Simulation summary

Si2S3O in C2 by GGA-PBEsol -> transverse speed of sound in a polycrystal 3.203 km/s, elastic Debye temperature 386.1 K
YAuSe2 in C2/m by GGA-PBEsol -> transverse speed of sound in a polycrystal 1.063 km/s, elastic Debye temperature 116.5 K